Within DFT-PBE, the (11-20) surface plane of InAl2N3 in P3m1, #156 (film thickness 8.1 Å) is found to have an IP of 5.14 eV.

The (100) surface plane of güggenite (MgCu2O3) (film thickness 8.1 Å) was studied in PW91, where its IP equals 4.60 eV.

The (010) surface plane of Ga2S2Se in Cc, #9 (film thickness 9.8 Å) was studied in rev-vdW-DF2, where its IP equals 6.08 eV.

Within DFT (LDA), a nanosheet of BiSbSeTe2 in Pm, #6 (2-layer) (remark: doubtful) is found to have an IP of 5.07 eV.

Within PBEsol+D3, the (11-20) surface plane of MgCd2SeTe2 in P3m1, #156 (film thickness 8.9 Å) is found to have an IP of 5.57 eV.

The (110) surface plane of ordered LiCl0.5Br0.5 in P4/mmm, #123 (film thickness 21.4 Å) was studied in TPSS, where its IP equals 6.93 eV.

Within HSE06@PBE, the (110) surface plane of zinc-blende silicon carbide (H-passivated thin film, t = 9.3 Å) is found to have an IP of 5.69 eV.

The (100) surface plane of theta-alumina (film thickness 5.8 Å) was studied in DFT-PBEsol, where its IP equals 7.00 eV.

A (100) slab of potassium tetrafluoroaluminate (KAlF4) (film thickness ~7 Å, plane indexed on the ordered lattice) was studied in DFT-r2SCAN, where its IP equals 9.50 eV.

The (010) surface plane of aluminum selenide (Al2Se3) in Cc, #9 (film thickness 10.0 Å) was studied in PBE0@PBE, where its IP equals 6.94 eV.

Within DFT-PBEsol, the (100) surface plane of YAgTe2 in P-421m, #113 (film thickness 10.4 Å) is found to have an IP of 5.20 eV.

The (100) surface plane of In2AlP2Sb in Imm2, #44 (film thickness 8.4 Å) was studied in PBEsol+D3(BJ), where its IP equals 4.88 eV.

The (010) surface plane of ordered In0.75Ga0.25As in Cm, #8 (film thickness 4.2 Å) was studied in DFT-PBEsol, where its IP equals 5.14 eV.

Within HSE06@PBE, the (11-20) surface of Li2TaNbO6 in R-3 (5.2 Å film) (remark: doubtful: the cells may differ in a second way, such as a distortion that only some of them made, so their differences needn't come from the stated change) is found to have an IP of 7.85 eV.

Within DFT-PBEsol, the (110) surface plane of ordered PbS0.8Te0.2 in I4/m, #87 (film thickness 13.4 Å) is found to have an IP of 4.33 eV.

Within DFT-HSE06, a nanosheet of GeBi2Te4 in R-3m, #166 (thickness 1 layer) is found to have an IP of 5.50 eV.